Computed values

We ran MACE-MPA-0 (machine-learned potential) on CoSi (Pnma) (+2.4% biaxial strain in the (001) plane) and found that its lowest zone-center optical phonon frequency (negative if imaginary) is 158.1 cm^-1. When trigonal In2Ga2NSb3 (P3m1) is calculated with HSE06, the volume is 26.7 Å³/atom.